With r2SCAN, we obtain for ZnPt2Si2 (No. 12) a density of states within about 0.2 eV of the Fermi level of 0.262 states/eV per atom.
Calculations on Nb2Co3Cu (No. 166) with PBEsol+SOC yield a density of states within about 0.2 eV of the Fermi level of 1.356 states/eV per atom.